Calculated properties

| formula | case | functional | remark | result |
|---|---|---|---|---|
| Ru (0001), bare | reaction RuO4 → RuO3* + O* at a full inhibitor layer of 1-octanethiol (bound by OctSH → C8H17S* + ½ H2; 5.7 per nm²), 1.57 nm² slab cell, gas phase at 10 Pa | transition-state theory on optB88-vdW//r2SCAN+rVV10 | not checked against measurements; from a constrained structure, not a true saddle; the inhibitors move aside, over an unknown barrier; the rate leaves out the wait in a deeper state, so may be far too fast; the top may be a constrained point on the way into the layer; with estimated vibrations | log10 of the reaction probability at 250 °C -6.1 |
| amorphous HfO2 with 6.7 OH/nm² | reaction O-H* + InMe3 → O-InMe2* + CH4 (InMe3 = trimethylindium) at a full inhibitor layer of (dimethylamino)trimethylsilane (bound by SiMe3(NMe2) + H* → SiC3H9* + C2H7N; 2.5 per nm²), less one molecule per cell,, 1.19 nm² slab cell, gas phase at 10 Pa | transition-state theory on rev-vdW-DF2//r2SCAN+rVV10 | not checked against measurements; one patch of a glass that a learned potential made; with estimated vibrations | lg(r_net / s⁻¹) per site, competing pathways excluded, T = 150 °C -1.3; lg(r_net / s⁻¹) per site, competing pathways excluded, T = 250 °C -1.6; lg(r_net / s⁻¹) per site, competing pathways excluded, T = 350 °C -1.8 |
| bare (100) face of TiN | MoCl5 adsorbed on a full inhibitor layer of ethanethiol (bound by EtSH → C2H5S* + ½ H2; 5.0 per nm²), less one molecule per cell,, 1.78 nm² slab cell, gas phase at 10 Pa | transition-state theory on r2SCAN+rVV10 | not checked against measurements; with estimated vibrations | log10(θ) at adsorption-desorption equilibrium for the intact molecule, 400 °C, reactions ignored 0.0 |
| amorphous SiO2 bearing 4.1 fluorine atoms per square nanometer | reaction F* + MoOCl4 → MoOFCl4* (bound by one of its O in the place of that F), 1.45 nm² slab cell, gas phase at 10 Pa | transition-state theory on HSE06-D3(BJ)//r2SCAN+rVV10 | r2SCAN+rVV10 missed its lab check on sticking probabilities; one patch of a glass that a learned potential made; the slab has a lower form; with estimated vibrations | log10 of the surface reaction rate constant relative to the adsorbed state, k in s⁻¹, T = 250 °C -4.1 |
| Cu (111), bare | (cyclopentadienyl)trimethoxohafnium adsorbed on a full inhibitor layer of acetic acid (bound by AcOH → C2H3O2* + ½ H2; 6.7 per nm²), 1.48 nm² periodic slab model | rev-vdW-DF2//r2SCAN+rVV10 | not checked against measurements | adsorption energy for molecular (undissociated) adsorption, negative if favorable -0.38 eV |
| Mo (110), bare | diethylzinc adsorbed on a full inhibitor layer of butanethiol (bound by BuSH → C4H9S* + ½ H2; 5.9 per nm²), 1.54 nm² periodic slab model | transition-state theory on optB88-vdW//r2SCAN+rVV10 | not checked against measurements; with estimated vibrations | log10 of the rate constant for non-dissociative desorption in s⁻¹ at 150 °C 12.1; log10 of the rate constant for non-dissociative desorption in s⁻¹ at 250 °C 13.0 |
| bare cubic-phase TaN(100) with a distortion | reaction [C5H4N]* + MoCl5 → Cl* + [C5H4N]MoCl4* at a full inhibitor layer of pyridine (bound by pyridine → C5H4N* + ½ H2; 5.2 per nm²), 1.54 nm² periodic slab model | rev-vdW-DF2//r2SCAN+rVV10 | not checked against measurements; a structure isn't fully relaxed; from a constrained structure, not a true saddle; the ideal slab's distortion is peculiar to this cell; the reference layer relaxed to a lower form | transition-state energy relative to the separated reactants 3.26 eV |
| amorphous Si3N4 with 4.3×10¹⁴ cm⁻² NH2 and 4.3×10¹⁴ cm⁻² NH | reaction N-H* + Ru(EtCp)2 → N-Ru(EtCp)* + EtCpH (Ru(EtCp)2 = bis(ethylcyclopentadienyl)ruthenium) at a full inhibitor layer of phenol (bound by phenol → C6H5O* + H*; 1.7 per nm²), less one molecule per cell,, 1.16 nm² slab cell, gas phase at 10 Pa | transition-state theory on ωB97M-V//r2SCAN+rVV10 | not checked against measurements; an unconfirmed saddle; its edge-sharing tetrahedra may be unusually reactive; one patch of a glass that a learned potential made; the slab has a lower form; with estimated vibrations | Arrhenius activation energy Ea with the adsorbed state as initial state, T = 250 °C 2.76 eV; log10 of the surface reaction rate constant relative to the adsorbed state, k in s⁻¹, T = 250 °C -13.7; log10 of the reverse rate constant in s⁻¹ at 250 °C 8.3; log10 of the reaction probability at 250 °C -20.7 |
| W (110), bare | reaction Mo(cht)(CO)3 → C10H7MoO3* + H* (by C-H scission; Mo(cht)(CO)3 = tricarbonyl(cycloheptatriene)molybdenum) at a full inhibitor layer of butanal (bound by butanal → C4H7O* + ½ H2; 4.0 per nm²), 1.48 nm² slab cell, gas phase at 10 Pa | transition-state theory on rev-vdW-DF2//r2SCAN+rVV10 | not checked against measurements; a product has no bond to the surface, and might desorb; with estimated vibrations | lg(r_net / s⁻¹) per site, competing pathways excluded, T = 150 °C -28.8; lg(r_net / s⁻¹) per site, competing pathways excluded, T = 250 °C -24.2; lg(r_net / s⁻¹) per site, competing pathways excluded, T = 350 °C -21.0 |
| 2×1 reconstruction of Si(100) with one NH2 and one H coadsorbed on each dimer and NH2 at the same end of every dimer in a row | reaction N-H* + Ru(dmbd)(CO)3 → N-Ru(CO)3(dmbd·H)* (Ru(dmbd)(CO)3 = tricarbonyl(2,3-dimethylbutadiene)ruthenium), 1.18 nm² slab cell, gas phase at 10 Pa | transition-state theory on r2SCAN+rVV10 | this method missed its lab check on sticking probabilities; a lower path may exist; the product can fall back, so it assumes a further step that takes 1 s; with estimated vibrations | lg(r_net / s⁻¹) per site, competing pathways excluded, T = 150 °C -21.4; lg(r_net / s⁻¹) per site, competing pathways excluded, T = 250 °C -20.1; lg(r_net / s⁻¹) per site, competing pathways excluded, T = 350 °C -19.2; lg(r_net / s⁻¹) per site, competing pathways excluded, T = 450 °C -18.6 |
| amorphous MoO3 with 4.1 OH per nm² (a model of molybdenum's native oxide), carrying the product of O-H* + MoO2(acac)2 → O-MoO2(acac)* + Hacac | reaction MoO2(acac)* + H2 → (MoO2(acac)·H2)* (with its H-H bond parted), 1.46 nm² slab cell, gas phase at 10 Pa | transition-state theory on r2SCAN+rVV10 | not checked against measurements; from a constrained structure, not a true saddle; one patch of a glass that a learned potential made; the precursor's own reaction is doubtful; with estimated vibrations | Arrhenius activation energy Ea with the adsorbed state as initial state, T = 250 °C 1.83 eV; log10 of the pre-exponential factor for the reaction from the adsorbed state in s⁻¹ at 250 °C 11.3; log10 of the surface reaction rate constant relative to the adsorbed state, k in s⁻¹, T = 250 °C -6.3; log10 of the reverse rate constant in s⁻¹ at 250 °C -6.4; log10 of the reaction probability at 250 °C -18.7 |
| rutile SnO2(110) with 4.7 nm⁻² terminal OH and 4.7 nm⁻² bridging OH | reaction O-H* + MoOCl4 → O-MoOCl3* + HCl, 1.29 nm² periodic slab model | optB88-vdW//r2SCAN+rVV10 | not checked against measurements; other bonds change too; sensitive to the slab's thickness | reaction energy to the adsorbed products, relative to the separated reactants -0.74 eV; overall energy change of reaction from isolated reactants to isolated products -0.23 eV; by-product desorption energy 0.51 eV |
| Ge(100)-(2×1), with one H on each dimer atom versus amorphous SiO2 with 4.1 OH per nm² | initial uptake of Mo(CO)6 with no inhibitor, precursor at 10 Pa | transition-state theory on r2SCAN+rVV10 (no better than guessing on published processes) | this method missed its lab check on sticking probabilities; first steps on ideal surfaces, not a film's selectivity; one patch of a glass that a learned potential made; the slab has a lower form; this approach missed its lab check on selectivity | common logarithm of the H-terminated Ge to SiO2 uptake-rate ratio at T = 150 °C -5.1; common logarithm of the H-terminated Ge to SiO2 uptake-rate ratio at T = 250 °C -3.8; common logarithm of the H-terminated Ge to SiO2 uptake-rate ratio at T = 350 °C -3.0 |
| hydroxylated hexagonal La2O3(0001), with 10.0 OH per nm² | reaction [C4H9S]* + Hf(NMe2)4 → NMe2* + [C4H9S]Hf(NMe2)3 (Hf(NMe2)4 = tetrakis(dimethylamido)hafnium) at a full inhibitor layer of butanethiol (bound by BuSH + OH* → C4H9S* + H2O; 5.8 per nm²), 1.20 nm² cell, gas at 10 Pa | transition-state theory on HSE06-D3(BJ)//r2SCAN+rVV10 | not checked against measurements; from a constrained structure, not a true saddle; the slab has a lower form; the surface has many forms, and lower ones may exist; with estimated vibrations | Arrhenius activation energy Ea with the adsorbed state as initial state, T = 250 °C 9.45 eV; log10 of the surface reaction rate constant relative to the adsorbed state, k in s⁻¹, T = 250 °C -83.9; log10 of the reaction probability at 250 °C -98.2 |
| Si0.5Ge0.5(100) with Si-OH and Ge-H on every dimer, zigzagging between the two sides of the row | reaction O-H* + MoCl5 → O-MoCl4* + HCl at a full inhibitor layer of (dimethylamino)trimethylsilane (bound by SiMe3(NMe2) + H* → SiC3H9* + C2H7N; 3.3 per nm²), less one molecule per cell,, 1.22 nm² slab cell, gas phase at 10 Pa | transition-state theory on r2SCAN+rVV10 | not checked against measurements; an electron may have moved between the precursor and the surface; one random arrangement of the alloy; with estimated vibrations | lg(r_net / s⁻¹) per site, competing pathways excluded, T = 250 °C 1.0; lg(r_net / s⁻¹) per site, competing pathways excluded, T = 400 °C 0.5; lg(r_net / s⁻¹) per site, competing pathways excluded, T = 550 °C 0.3 |
| wurtzite CoO(0001) with 5.7 bridging OH per nm² (a model of cobalt's native oxide) | tetrakis(dimethylamido)hafnium adsorbed on a full inhibitor layer of butylphosphonic acid (bound by BuPO3H2 → PC4H10O3* + H*; 2.8 per nm²), less one molecule per cell,, 1.40 nm² cell | transition-state theory on HSE06-D3(BJ)//r2SCAN+rVV10 | not checked against measurements; with estimated vibrations | Arrhenius E_des for intact molecular desorption at 250 °C 1.01 eV; log10 of the rate constant for non-dissociative desorption in s⁻¹ at 150 °C 10.3; log10 of the rate constant for non-dissociative desorption in s⁻¹ at 250 °C 12.6 |
| Si0.5Ge0.5(100)-(2×1) with two H per dimer, one on each atom, compared with amorphous SiO2 at 4.1 OH per nm² | initial uptake of tricarbonyl(trimethylenemethane)ruthenium with no inhibitor, precursor pressure of 10 Pa | transition-state theory on rev-vdW-DF2//r2SCAN+rVV10 (no better than guessing on published processes) | this method missed its lab check on sticking probabilities; first steps on ideal surfaces, not a film's selectivity; one patch of a glass that a learned potential made; the limits are for a further step that takes 1 s or no time; the reference surface relaxed to a lower form; the slab has a lower form; this approach missed its lab check on selectivity; uptake on H-terminated SiGe is rough | lower-bound Δlog₁₀(uptake rate) at 250 °C (H-terminated SiGe minus SiO2) -5.8; lower-bound Δlog₁₀(uptake rate) at 350 °C (H-terminated SiGe minus SiO2) -4.6; log10 uptake rate ratio (H-terminated SiGe over SiO2, 250 °C, upper bound) -3.4; log10 uptake rate ratio (H-terminated SiGe over SiO2, 350 °C, upper bound) -0.6 |